DFT results

r2SCAN+rVV10 gives C5H6CdCl3N3O2 (C2/c) an electron density-of-states effective mass of 6.3 m₀, an effective density of states in the conduction band at room temperature of 4e+20 cm^-3, a gap to the next-higher conduction band of 0.00 eV, a hole effective mass of 7.7 m₀, a hole density-of-states effective mass of 5.2 m₀ and an effective density of states at the valence band edge at room temperature of 3e+20 cm^-3. r2SCAN+rVV10 gives CuTe (P-3m1, trigonal) an unscreened Drude plasma energy of 4.68 eV, a smallest eigenvalue of the unscreened plasma frequency tensor of 2.62 eV, a lowest plasmon frequency of 2.83 eV, a width of the transparent region above the plasmon frequency of 0.00 eV, a −ε′/ε″ (633 nm) of 1.2 and a solar absorptance at zero transmittance of 44 %. DFT-r2SCAN gives Ir₂CoCr (Cmcm, orthorhombic) (remark: metallic, and in good metals electrons carry most of the heat) a bulk-to-shear modulus ratio of 1.85, a longitudinal sound velocity of 5.06 km/s, a transverse sound velocity of 2.84 km/s, a mean acoustic wave velocity of 3.16 km/s, a Debye temperature TD of 399 K and a κ_min of 1.1 W m-1 K-1. DFT-r2SCAN predicts that Sc₃YLa (C2/m, monoclinic) has an elastic stiffness C11 of 82.9 GPa, an elastic stiffness C12 of 25.6 GPa, an elastic stiffness C13 of 24.1 GPa, an elastic stiffness C22 of 84.5 GPa, an elastic stiffness C23 of 20.6 GPa and an elastic stiffness C33 of 80.3 GPa. DFT-r2SCAN gives YRhSi2 (Cmcm) an Y 4d orbital occupancy per atom of 2.1, an occupied Y 4d band center relative to the Fermi level of -2.61 eV, a Rh 4d orbital occupancy per atom of 8.4, an occupied Rh 4d band center relative to the Fermi level of -3.36 eV, a Si 3p orbital occupancy per atom of 2.8 and an occupied Si 3p band center relative to the Fermi level of -3.63 eV. DFT-r2SCAN predicts that CrCa₇N₆ (Pbcn, orthorhombic) has a mean atoms-in-molecules (AIM) charge on Ca of 1.39 e, a mean atoms-in-molecules (AIM) charge on Cr of 1.56 e and a mean atoms-in-molecules (AIM) charge on N of -1.88 e. DFT-HSE06 gives UCl4F (I4/m) a calculated Eg of 3.62 eV. DFT-r2SCAN predicts that K₂ZnN₄H₈ (P-1, triclinic) has a Vzz at the Zn nucleus of -1.65 ×10²¹ V/m², a η of the EFG at Zn of 0.36, a magnitude of CQ(Zn) of 4.88 MHz and a highest zero-field quadrupole resonance frequency of the Zn nuclei of 1.43 MHz. DFT-HSE06 gives ZrAg₂F₇ (C2/c, monoclinic) a highest Ag on-site moment magnitude within atom-centered spheres of 0.32 Bohr magnetons and a highest F on-site moment magnitude within atom-centered spheres of 0.18 Bohr magnetons. r2SCAN+rVV10 gives RbGeP (Cm, monoclinic) an average electron effective mass of 0.53 m₀. DFT-r2SCAN gives CsUO₁₁N₃ (R-3c, rhombohedral) a Vzz at the Cs nucleus of -7.22 ×10²¹ V/m², a η of the EFG at Cs of 0.00, a magnitude of CQ(Cs) of 0.599 MHz, a highest zero-field quadrupole resonance frequency of the Cs nuclei of 0.128 MHz, a Vzz at the U nucleus of 106 ×10²¹ V/m² and a η of the EFG at U of 0.00. r2SCAN+rVV10 predicts that SnGaSr₂As (P2₁/m, monoclinic) has an Im ε_inter at ħω = 3 eV of 9.3 and an Im ε_inter at ħω = 5 eV of 7.0.